Computed values

PBE0-D3(BJ) on r2SCAN+rVV10 geometries run on amorphous Si40O70 (SiOₓ, x = 1.75), reaction Si-Si + H2 → Si-H + H-Si of one molecule with one Si-Si bond, one 2.37 Å Si–Si bond selected for low transition-state and low product energies, attacked Si with 3 O and 1 Si neighbours, leaving Si with 3 O and 1 Si neighbours at 107°, 110° and 112° to the bond (remark: the same calculation in r2SCAN+rVV10 missed its lab check on reaction energies; the glass is a bond-switching model) finished: reaction energy (from the free gas and the empty glass, negative if favourable) = -0.16 eV
LAK on r2SCAN geometries run on aluminum-doped InP (F-43m) with a dopant concentration of 6.1×10²⁰ atoms/cm³ (3.12% of the indium replaced), ordered doping with neutral centers, lattice parameters constrained to undoped r2SCAN+rVV10 values, excluding spin-orbit coupling (remark: not checked against measurements) finished: dopant scattering potential for electrons (rms matrix element times cell volume, between states 0.93 Å⁻¹ apart and 0.90 eV from the band edge) = 35 eV Å³
r2SCAN+rVV10 run on amorphous SiO2 with 4.1 F per nm², C atom (bonded to 3 C and Hf; one of 2 alike) of intact adsorbed Hf(MeCp)2Me(OMe), coverage 0.69 per nm² (remark: one small patch, and a learned potential made the glass; the surface is metastable, as it has a lower form; partly dissociated, with a bond stretched by over 18%) finished: shortest bond length C-C = 1.41 Å, longest bond length C-C = 1.49 Å, bond length C-Hf = 2.57 Å, height above the adsorbate-free surface's top heavy atom = 2.5 Å
r²SCAN run on MgO, point defect Zr(Mg), net spin moment: 1 μB for charge +1, 2 μB for charge 0 (remark: such values missed their lab check) finished: relaxation energy (charge +1, from the geometry of charge 0) = 1.20 eV, Huang Rhys factor (charge +1, from the geometry of charge 0) = 15, effective phonon energy (charge +1, along the +1/0 configuration coordinate) = 76 meV, effective phonon energy (charge 0, along the +1/0 configuration coordinate) = 75 meV, emission width at 0 K (hole capture at charge 0) = 0.69 eV
r²SCAN run on InGaZnO4 (space group R3m) doped with 1.4×10²¹ cm⁻³ Y on 11.1% of the Zn sites, Ga/Zn layer-ordered crystal, periodic neutral dopants, pristine r2SCAN cell, no SOC (remark: not checked against measurements) finished: Fermi level above the conduction band edge (undoped host with as many electrons in jellium) = 1.344 eV
HSE06 run on α-Al2O3 (R-3c), C on O's site next to Ge on Al's site, in its lowest form at each charge (remark: not checked against measurements) finished: relaxation volume (charge 0) = 6.9 Å³
PBEsol ΔSCF on r2SCAN+rVV10 geometries run on β-Si3N4 (0001) facet functionalized with OH at 6.0/nm² and NH at 6.0/nm², Cl atom (bonded to Si; one of 5 alike) of intact adsorbed Si2Cl6, θ = 0.67 nm⁻² (remark: not checked against measurements; the surface is metastable, as it has a lower form; partly dissociated, with a bond stretched by over 18%; a bond of the surface opens) finished: core-level Cl 2p3/2 binding-energy shift (relative to Cl bonded to Si in gaseous Si2Cl6) = -1.18 eV
r2SCAN+rVV10 run on polar orthorhombic (Pca21) Hf0.5Zr0.5O2 with uncompensated vacancies on 1.56% of the O sites, (111) film at -2% biaxial strain, one quasi-random Hf16Zr16O63 cell, uniform polarization reversal through the tetragonal structure (remark: this method missed its lab check; real films switch at far lower fields) finished: intrinsic coercive field from the path's steepest slope (forward) = 11.4 MV/cm, intrinsic coercive field from the path's steepest slope (backward) = 12.4 MV/cm
r2SCAN ΔSCF on r2SCAN+rVV10 geometries run on clean Si(100)-p(2×2) with buckled dimers, N atom (in C6H18N3Ti; bonded to 2 C and Ti, and to Si of the surface) of the adsorbed product of the step Ti(NMe2)4 → Ti(NMe2)3* + NMe2*, θ = 0.85 nm⁻² (remark: not checked against measurements; the product may have lower forms) finished: core-level N 1s binding-energy shift (relative to N bonded to 2 C and Ti in gaseous Ti(NMe2)4) = 1.78 eV, initial-state part of the N 1s shift (relative to N bonded to 2 C and Ti in gaseous Ti(NMe2)4) = 3.33 eV, final-state (screening) part of the N 1s shift (relative to N bonded to 2 C and Ti in gaseous Ti(NMe2)4) = -1.55 eV
HSE06 on r2SCAN geometries run on amorphous InGaZnO4 quenched at 3 K/ps, O atom (bonded to 1 In and 2 Ga; 3.65 Å from the defect) at an O vacancy (charge +2; the missing O was bonded to 2 Ga and 2 Zn; nearest metals Ga at 2.1 Å, Zn at 2.2 Å, Zn at 2.3 Å, Ga at 2.4 Å and In at 3.4 Å) (remark: such values missed their lab check; a learned potential made the glass) finished: quadrupole coupling C_Q of ¹⁷O = 5.48 MHz
harmonic transition-state theory on rev-vdW-DF2 run on the reaction TaBr5* → TaBr4* + Br* on Si-terminated TaSi2(10-12) precovered with 7.9 Cl per nm², 1.53 nm² cell (remark: this method missed its lab check on clean surfaces' barriers; the surface itself rearranges; the layer rearranges into a lower form than its reference; counts from the reactant's rearranged layer; the top may be too high, as its layer is in a higher form than the reactant's; may include a further rebuilding of the surface; may be too fast, as any rise to the separated fragments isn't counted) finished: log10 of the forward rate constant in s⁻¹ (200 °C) = 0.5, log10 of the forward rate constant in s⁻¹ (300 °C) = 2.6, log10 of the forward rate constant in s⁻¹ (400 °C) = 4.2
binary-encounter-Bethe (BEB) theory on G0W0 levels//ωB97X-D3(BJ) run on gaseous Sb(NMe2), name: (dimethylamido)antimony (remark: not checked against measurements; a ground state's spin is unsure) finished: total electron-impact ionization cross section at 50 eV = 13.6 Å², total electron-impact ionization cross section at 70 eV = 13.8 Å², total electron-impact ionization cross section at 100 eV = 13.0 Å², total electron-impact ionization cross section at 200 eV = 9.86 Å², total electron-impact ionization cross section at 500 eV = 5.60 Å², total electron-impact ionization cross section at 1000 eV = 3.35 Å²
DD-PBE0 on HSE06 geometries run on Ge, S(Ge)-Ga(Ge) pair, at the measured lattice, charge 0, spin 1/2, about C3v symmetry, nucleus: Ga with 3 Ge at 2.43 Å and 1 S at 2.52 Å, part of the defect, 4.03 Å from the atom with the most spin (remark: the cell is far too small for this state; sensitive to the k-mesh) finished: net spin on the atom (in its Voronoi cell) = 0.012 electrons
spin-polarized r2SCAN+rVV10 on geometries relaxed without spin run on polar o-phase (Pca21) Hf0.5Zr0.5O2(001) with CoAl(110) top and bottom contacts shorted together, thickness = 8 cation planes, ordered alloy configuration, misfit strain applied to the CsCl-type CoAl electrodes, abrupt interfaces and a single domain assumed, polarization w.r.t. nonpolar cubic fluorite (remark: the same calculation in r2SCAN+rVV10 missed its lab check; the electrode is strained by up to 6.9%; sensitive to spin; includes any change in the interface's bonding) finished: change in the electron barrier on polarization switching (pointing away from the electrode minus toward it) = -1.28 eV
rev-vdW-DF2 run on SiH2CH3 adsorbed on Si-terminated NbSi2(10-12) precovered with 7.8 CH3O per nm², 1.53 nm² cell (remark: the surface itself rearranges; an adsorbed state may be short-lived) finished: shortest bond from adsorbate Si to surface Nb = 2.64 Å, shortest bond from adsorbate Si to surface Si = 2.75 Å, shortest bond from adsorbate H to surface Nb = 1.85 Å, longest C-H bond length within the adsorbate = 1.10 Å, C-Si bond length within the adsorbate = 1.92 Å, longest Si-H bond length within the adsorbate = 1.69 Å
r2SCAN + transition-state theory with a kT/h prefactor run on an O vacancy near the interface of SiO2 on Si0.75Ge0.25(110) strained to Si, 0.1 Å into the Si0.75Ge0.25 from interface 1, total charge 0, reaction: Si-Si + H2 → Si-H + H-Si (remark: one path at one site in one model; not checked against measurements) finished: log10 of the zero-point-corrected forward rate per second (at 125 °C) = -15.3, log10 of the zero-point-corrected forward rate per second (at 400 °C) = -3.5, log10 of the zero-point-corrected reverse rate per second (at 125 °C) = -16.8, log10 of the zero-point-corrected reverse rate per second (at 400 °C) = -4.5
PBEsol ΔSCF on r2SCAN+rVV10 geometries run on clean monoclinic HfO2(-111) surface, N atom (in C9H17HfN2; bonded to 2 C and Hf, and to Hf of the surface; one of 2 alike) of the adsorbed product of the step HfCp(NMe2)3 → Hf(C5H5)(NMe2)2* + NMe2*, θ = 0.76 nm⁻² (remark: not checked against measurements; the product may have lower forms) finished: core-level N 1s binding-energy shift (relative to N bonded to 2 C and Hf in gaseous HfCp(NMe2)3, a mean over 3 such atoms) = 0.42 eV
r²SCAN run on NTi (Fm-3m, no. 225), periodically ordered alloy containing 1 Sc_Ti per 8 Ti lattice sites, neutral Ti7ScN8 cell of symmetry Fm-3m, in tension along [100], other stresses relaxed (remark: not checked against measurements; earlier instabilities weren't tested; the pure host has one before its peak) finished: ideal tensile strength (first peak of the true stress) = 33.1 GPa, engineering tensile strain at the peak stress = 15 %, change in the ideal tensile strength from the pure host's = -2.7 %
r²SCAN run on W2C (P-31m), Au on W's site finished: Bader charge of Au = -0.35 e, magnetic moment of Au = 0 μB, relaxation volume = 4.4 Å³, shortest Au-C distance = 2.24 Å, shortest Au-W distance = 2.70 Å
HSE06 on r2SCAN geometries run on amorphous In-Ga mixed oxide with a molar In-to-Ga ratio of 1:5, Ga atom (bonded to 4 O; 3.81 Å from the defect) at interstitial H (charge -1; as a hydroxyl; nearest metals Ga at 2.2 Å, Ga at 2.3 Å, Ga at 2.3 Å, Ga at 2.6 Å and Ga at 2.7 Å) (remark: such values missed their lab check; a learned potential made the glass; metals trap two of the electrons, and in HSE06 such forms are almost never as stable as charge +1; includes a lasting rearrangement of the glass) finished: quadrupole coupling C_Q of ⁷¹Ga = 13.8 MHz
r²SCAN run on Pd-doped Σ9 (221)[1-10] symmetric tilt grain boundary in bcc Mo, solute coverage of one atom per 0.89 nm² (remark: only its sign was checked against measurements) finished: Rice-Wang change in the work of separation per solute atom (negative if embrittling) (solute at its most stable site on either fracture surface) = -0.47 eV, change in the work of separation per area (solute at its most stable site on either fracture surface) = -0.08 J/m²
LAK on r2SCAN geometries run on amorphous In-Zn mixed oxide with a molar In-to-Zn ratio of 5:1, In atom (bonded to 5 O; 3.45 Å from the defect) at interstitial H (charge -1; as H on metal; nearest metals Zn at 1.7 Å, In at 2.2 Å, In at 2.4 Å, Zn at 3.1 Å and In at 3.1 Å) (remark: such values missed their lab check, which had only other elements; a learned potential made the glass; usually not the lowest form at this charge; includes a lasting rearrangement of the glass) finished: quadrupole coupling C_Q of ¹¹⁵In = 187 MHz
GGA-PBEsol run on Pca21 Hf0.5Zr0.5O2 with N replacing 3.12% of the anions and F replacing 3.12% of the anions, zero stress, single Hf16Zr16O60N2F2 SQS, homogeneous polarization switching via the tetragonal phase (remark: the same calculation in r2SCAN+rVV10 missed its lab check; real films switch at far lower fields) finished: intrinsic coercive field from the path's steepest slope (forward) = 14.7 MV/cm, intrinsic coercive field from the path's steepest slope (backward) = 15.0 MV/cm
LAK with a full core hole on r2SCAN geometries run on amorphous In-Ga-Zn-O (In:Ga:Zn = 1:1:2), O atom (neighbours Ga at 1.94 Å (which has 4 O), In at 2.10 Å (5 O), In at 2.16 Å (6 O); 1.68 Å from the defect) at an O vacancy (charge +2; the missing O was bonded to 4 In; nearest metals In at 2.3 Å, In at 2.4 Å, In at 2.4 Å, Zn at 2.8 Å and In at 3.3 Å) (remark: such values missed their lab check; a learned potential made the glass; includes a lasting rearrangement of the glass) finished: shift of the onset of the O K-edge absorption (relative to the same atom without the defect) = -0.72 eV, shift of the centroid of the O K-edge absorption (relative to the same atom without the defect) = -0.29 eV